Simulation summary

Task: estimate the PBEsol on r²SCAN geometries result for an extra Rh atom in amorphous MgAl2O4 (charge -1, Fermi level at mid-gap, mean over cells' lowest sites) (remark: not checked against measurements; a learned potential made the glass).
Answer: E_sol (ref. bulk Rh) 3.93 eV and solution energy (atomic Rh reference) -2.74 eV

Task: estimate the r2SCAN meta-GGA result for an iodine interstitial in IrAl [#221] (iodine in its most stable position, adjacent to 2 Al and 4 Ir, off-site displacement of host Al, uptake from HI with H2 evolution) (remark: not checked against measurements; the real crystal is probably full of vacancies, unlike this ideal one; the small cell strains the interstitial, raising its energy).
Answer: solution energy without ZPE correction 14.45 eV and heat of solution with zero-point correction 14.48 eV

Q: What does PBEsol on r²SCAN geometries give for a vanadium interstitial in rhodium silicide (RhSi) [#62] (remark: not checked against measurements)?
A: The dissolution energy of V, referenced to bulk V is 3.35 eV.

Task: estimate the PBEsol on rescaled r²SCAN geometries result for interstitial O in TiC [Fm-3m] (most stable site, O takes a site of C and pushes that atom out, O next to 6 Ti and 1 C, host C displaced off the lattice sites, O taken from H2O with release of H2) (remark: not checked against measurements).
Answer: solution energy without ZPE correction 1.35 eV and impurity solution energy after r2SCAN zero-point correction 1.12 eV

Q: What does r2SCAN meta-GGA give for a cadmium atom occupying a nickel lattice site in nickel monosilicide (NiSi) [#62] (Δμi ≤ 0 and vacancy E_f ≥ 0 as the only bounds on the rich limits, no limits from other compounds) (remark: not checked against measurements)?
A: The heat of solution of bulk cadmium at the Ni-rich limit is 3.65 eV and the heat of solution of bulk cadmium at the Si-rich limit is 2.70 eV.

Q: What does r2SCAN meta-GGA give for an iridium atom occupying a silicon lattice site in tungsten disilicide (WSi2) [#139] (Δμi ≤ 0 and vacancy E_f ≥ 0 as the only bounds on the rich limits, no limits from other compounds) (remark: not checked against measurements; may not be converged with the cell's size)?
A: The heat of solution of bulk iridium at the W-rich limit is 2.28 eV and the heat of solution of bulk iridium at the Si-rich limit is 2.75 eV.

Q: What does PBEsol on r²SCAN geometries give for a lanthanum atom occupying a silicon lattice site in trinickel silicide (Ni3Si) [#221] (Δμi ≤ 0 and vacancy E_f ≥ 0 as the only bounds on the rich limits, no limits from other compounds) (remark: not checked against measurements)?
A: The heat of solution of bulk lanthanum at the Ni-rich limit is 1.29 eV and the heat of solution of bulk lanthanum at the Si-rich limit is 3.41 eV.

Q: What does DD-PBE0 on r²SCAN geometries give for atomic Ge incorporated interstitially in a-C:H ([H] = 36 at.%) (q = 0, average of the lowest-energy sites of the cells) (remark: not checked against measurements; the glass is a bond-switching model; the glass settled further in some cells)?
A: The solution energy (atomic Ge reference) is -1.63 eV.

Task: estimate the PBEsol on r²SCAN geometries result for Mo on Zr's site in ZrC [Fm-3m] (remark: not checked against measurements).
Answer: solution energy of Mo relative to bulk Mo and bulk Zr 1.85 eV

Task: estimate the PBEsol on r²SCAN geometries result for Si on Pt's site in PtAl2 [Fm-3m] (rich limits set by the pure elements or spontaneous vacancies, ignoring other compounds) (remark: not checked against measurements).
Answer: heat of solution of bulk silicon at the Pt-rich limit 1.88 eV and heat of solution of bulk silicon at the Al-rich limit -0.71 eV

Task: estimate the PBEsol on r²SCAN geometries result for a silicon atom occupying a rhodium lattice site in rhodium aluminide (RhAl) [#221] (Δμi ≤ 0 and vacancy E_f ≥ 0 as the only bounds on the rich limits, no limits from other compounds) (remark: not checked against measurements).
Answer: heat of solution of bulk silicon at the Rh-rich limit 3.37 eV and heat of solution of bulk silicon at the Al-rich limit 1.43 eV

Q: What does RPBE on r²SCAN geometries give for a silicon atom occupying a carbon lattice site in molybdenum monocarbide (MoC) [#187] (Δμi ≤ 0 and vacancy E_f ≥ 0 as the only bounds on the rich limits, no limits from other compounds) (remark: not checked against measurements)?
A: The heat of solution of bulk silicon at the Mo-rich limit is 2.32 eV and the heat of solution of bulk silicon at the C-rich limit is 2.69 eV.

Task: estimate the PBEsol on rescaled r²SCAN geometries result for the Cl–vacancy complex in tungsten (W) [#223] (Cl in V_W at the preferred W site, CN = 8 W, vacancy cost included, Cl supplied by HCl with H2 given off) (remark: not checked against measurements).
Answer: solution energy without ZPE correction 4.94 eV and impurity solution energy after r2SCAN zero-point correction 4.93 eV

Q: What does PBE0-D3(BJ) on r²SCAN+rVV10 geometries give for one NO molecule in SiO2 (amorphous, low density) (min.-energy site, 1 cell, d(center–nearest atom) = 3.11 Å in pristine glass, min. contact d(N···O) = 2.94 Å) (remark: not checked against measurements; the glass is a bond-switching model; the search can miss sites where the gas takes an electron or reacts)?
A: The solution energy E_sol (gas-phase reference, negative = bound) is -0.27 eV.

Task: estimate the optB86b-vdW on r²SCAN geometries result for a rhenium atom occupying a ruthenium lattice site in ruthenium aluminide (RuAl) [#221] (remark: not checked against measurements).
Answer: solution energy of Re relative to bulk Re and bulk Ru 1.22 eV

Task: estimate the RPBE on rescaled r²SCAN geometries result for a bromine interstitial in palladium (Pd) [#225] (most favorable site, Br 6-fold coordinated to Pd, μ_Br referenced to HBr consumed and H2 formed) (remark: not checked against measurements; run without spin, though r2SCAN would give the crystal moments; the small cell strains the interstitial, raising its energy).
Answer: solution energy without ZPE correction 4.50 eV and impurity solution energy after r2SCAN zero-point correction 4.52 eV

Task: estimate the r²SCAN+rVV10 result for one Ne atom in Zr2Al2O7 in the amorphous state (min.-energy site, 1 cell, d(center–nearest atom) = 2.55 Å in pristine glass, min. contact d(Ne···O) = 2.59 Å) (remark: not checked against measurements; a learned potential made the glass).
Answer: solution energy E_sol (gas-phase reference, negative = bound) 0.12 eV and ZPE correction to E_sol 0.03 eV

Task: estimate the optB86b-vdW on r²SCAN geometries result for a hafnium atom occupying a molybdenum lattice site in molybdenum mononitride (MoN) [#62] (Δμi ≤ 0 and vacancy E_f ≥ 0 as the only bounds on the rich limits, no limits from other compounds) (remark: not checked against measurements; the perfect host can distort, which makes this less sure).
Answer: heat of solution of bulk hafnium at the Mo-rich limit -2.03 eV and heat of solution of bulk hafnium at the N-rich limit -3.11 eV

Task: estimate the RPBE on r²SCAN geometries result for a cadmium interstitial in pentatitanium trisilicide (Ti5Si3) [#193] (remark: not checked against measurements; it pushes an atom of Si off its site).
Answer: dissolution energy of Cd, referenced to bulk Cd 2.43 eV

Q: What does r2SCAN meta-GGA give for an additional potassium atom in the amorphous SnO2 matrix (q = +1 e, Fermi level in mid-gap, arithmetic mean over the global-minimum sites of the cells) (remark: not checked against measurements; a learned potential made the glass)?
A: The E_sol (ref. bulk K) is -2.97 eV and the solution energy (atomic K reference) is -3.82 eV.

Task: estimate the r2SCAN meta-GGA result for a tin atom occupying a tantalum lattice site in Ta4N5 [#87] (Δμi ≤ 0 and vacancy E_f ≥ 0 as the only bounds on the rich limits, no limits from other compounds) (remark: not checked against measurements).
Answer: heat of solution of bulk tin at the Ta-rich limit 5.08 eV and heat of solution of bulk tin at the N-rich limit 3.12 eV

Q: What does PBEsol on rescaled r²SCAN geometries give for an iodine interstitial in titanium disilicide (TiSi2) [#63] (energetically most favorable site, I from gaseous I2 dislodges Si and takes its place, 6 Ti and 9 Si around I, host Si moved off regular sites) (remark: not checked against measurements; the lowest interstitial has a host atom off its site, which may take a high barrier to reach; the small cell strains the interstitial, raising its energy)?
A: The solution energy without ZPE correction is 8.30 eV and the impurity solution energy after r2SCAN zero-point correction is 8.32 eV.

Q: What does RPBE on r²SCAN geometries give for a gold atom occupying an aluminum lattice site in ScAl [#221] (Δμi ≤ 0 and vacancy E_f ≥ 0 as the only bounds on the rich limits, no limits from other compounds) (remark: not checked against measurements)?
A: The heat of solution of bulk gold at the Sc-rich limit is -1.34 eV and the heat of solution of bulk gold at the Al-rich limit is -0.48 eV.

Task: estimate the DD-PBE0 on r²SCAN geometries result for an extra Ni atom in amorphous SiOₓ with x = 1.75 (charge +2, Fermi level at mid-gap, mean over cells' lowest sites) (remark: not checked against measurements; the glass is a bond-switching model).
Answer: solution energy (atomic Ni reference) 0.72 eV

Q: What does PBEsol on rescaled r²SCAN geometries give for B trapped at a vacancy of C in Mo2C [Pbcn] (B next to 6 Mo, including the vacancy's formation, B taken from B2H6 with release of H2, removed C referred to the pure element) (remark: not checked against measurements)?
A: The solution energy without ZPE correction is 0.11 eV and the impurity solution energy after r2SCAN zero-point correction is -0.20 eV.

Q: What does RPBE on r²SCAN geometries give for an iridium atom occupying a niobium lattice site in niobium trialuminide (NbAl3) [#139] (remark: not checked against measurements)?
A: The solution energy of Ir relative to bulk Ir and bulk Nb is 0.45 eV.

Q: What does PBEsol on r²SCAN geometries give for Ga on Si's site in Mo3Si [Pm-3n] (remark: not checked against measurements)?
A: The solution energy of Ga relative to bulk Ga and bulk Si is 0.65 eV.

Task: estimate the optB86b-vdW on r²SCAN geometries result for interstitial Sb in IrO2 [P42/mnm] (remark: not checked against measurements; it pushes an atom of Ir off its site).
Answer: dissolution energy of Sb, referenced to bulk Sb 5.14 eV

Q: What does optB86b-vdW on r²SCAN geometries give for a lithium atom occupying a ruthenium lattice site in Ru2Al3 [#139] (Δμi ≤ 0 and vacancy E_f ≥ 0 as the only bounds on the rich limits, no limits from other compounds) (remark: not checked against measurements)?
A: The heat of solution of bulk lithium at the Ru-rich limit is 1.41 eV and the heat of solution of bulk lithium at the Al-rich limit is -0.27 eV.

Task: estimate the r²SCAN+rVV10 on rescaled r²SCAN geometries result for Cl bound to the C vacancy in ditungsten carbide (W2C) [#162] (lowest-energy C site, Cl coordinated by 6 W and 7 C, vacancy formation energy included, Cl from HCl releasing H2, C referenced to the pure element) (remark: not checked against measurements).
Answer: solution energy without ZPE correction 5.20 eV and impurity solution energy after r2SCAN zero-point correction 5.21 eV

Task: estimate the PBEsol on r²SCAN geometries result for a chromium interstitial in titanium (Ti) [#194] (remark: not checked against measurements).
Answer: dissolution energy of Cr, referenced to bulk Cr 1.94 eV

Q: What does PBE0-D3(BJ) on r²SCAN+rVV10 geometries give for one triplet O2 molecule in GeO2 in the amorphous state (min.-energy site, 1 cell, d(center–nearest atom) = 3.07 Å in pristine glass, min. contact d(O···O) = 2.93 Å) (remark: not checked against measurements; a learned potential made the glass; the search can miss sites where the gas takes an electron or reacts)?
A: The solution energy E_sol (gas-phase reference, negative = bound) is -0.19 eV.